Calculated properties

- KHgTlSe (space group F-43m): r2SCAN+rVV10 shifted to the HSE06 gap refractive index extrapolated to infinite wavelength 3.26, optical dielectric constant 10.6, RI at 589 nm 4.42, direct absorption edge (α = 1 μm⁻¹) 1.71 eV, calculated excess of the optical onset over the energy gap 0.00 eV, direct absorption edge (α = 10 μm⁻¹) 1.92 eV
- SrPdO2 (space group Cmcm): r2SCAN + SOC SOC-corrected r2SCAN band gap 0.99 eV
- MgTi2O4 (space group P1): r2SCAN+U electron mass in a direction 3° away from the perpendicular to the b–c plane 5.7 mₑ, conduction-band effective mass at 5° to the b direction 17 mₑ
- ordered Sr1.25Ca0.75Si (space group Pm): r²SCAN elastic stiffness C44 24.2 GPa, elastic stiffness C55 21.7 GPa, elastic stiffness C66 30.1 GPa, elastic stiffness C15 1.1 GPa, elastic stiffness C25 1.0 GPa, elastic stiffness C35 -0.6 GPa
- Na2Y3(TeO3)4Cl3 (space group C2/c): r2SCAN shifted to the HSE06 gap direct absorption edge (α = 1 μm⁻¹) 4.77 eV, calculated excess of the optical onset over the energy gap 0.08 eV, direct absorption edge (α = 10 μm⁻¹) 4.84 eV, direct absorption coefficient at 589 nm 0.00 per μm, photovoltaic efficiency limit of a 0.5 μm film from direct optical transitions 0.0 %
- FeRh2Pt6 (space group P4_2/mnm): r²SCAN mean Fe Bader volume 9.3 Å³, mean Rh Bader volume 13.7 Å³, mean Pt Bader volume 15.9 Å³
- Hf3ZrSi2 (space group Fmm2): r²SCAN (remark: metallic, and in good metals electrons carry most of the heat) Pugh's ratio B/G 1.36, speed of longitudinal sound waves 5.32 km s⁻¹, transverse elastic wave velocity vt 3.24 km s⁻¹, vm 3.58 km s⁻¹, θ_Debye 401 K, minimum lattice thermal conductivity κ_min 0.93 W m-1 K-1
- TiTa5 (space group P2_1/m): r²SCAN plasma frequency 5.03 eV, Fermi velocity vF (rms) 3.49 ×10⁵ m/s, figure of merit ρ0λ 7.50 ×10⁻¹⁶ Ω m², min. plasma freq. 4.87 eV, ħω_p (max) 5.28 eV, resistivity × MFP along the best axis 7.00 ×10⁻¹⁶ Ω m²